Simulation summary

MnRhNiAl (space group Pmmm) by r2SCAN meta-GGA -> E_f -0.66 eV atom⁻¹
Nb8Ru (space group I4/mmm) by PET-MAD-S 1.6 (machine-learned potential) -> E_f -0.10 eV atom⁻¹
Cu9In2Ge (space group P4/mmm) by r²SCAN+SOC -> density of states within about 0.4 eV of the Fermi energy 0.294 states/eV per atom
SrRh2SiGe (space group P4/nmm) by MS1 (remark: doubtful: it includes the strain energy of another functional's geometry) -> total-energy difference E − E_Cm 88.26 meV/atom